Simulation summary

Q: What does HSE06 give for a •As≡Ga3 dangling bond with an added F, near the interface of HfO<sub>2</sub> on GaAs(110) (0.9 Å into the GaAs from interface 1, the upper (110) face of GaAs against HfO2) (remark: one site in one model; shallow levels aren't counted; a lower structure may be missing; the passivant doesn't stay bonded at the defect; the defect moves or rebonds away from this site)?
A: The stable charge from the valence band maximum to the conduction band minimum of GaAs is -2 e.

Task: estimate the HISS result for an O vacancy near the interface of Al2O3 on Ga-terminated GaAs(001) (5.9 Å into the amorphous Al2O3 from interface 2, the lower cation-terminated (001) face of GaAs against Al2O3, at a site bonded to 3 Al) (remark: one site in one model; shallow levels aren't counted; includes a wider rearrangement of the stack; a lower structure may be missing).
Answer: stable charge from the valence band maximum to the conduction band minimum of GaAs 2 e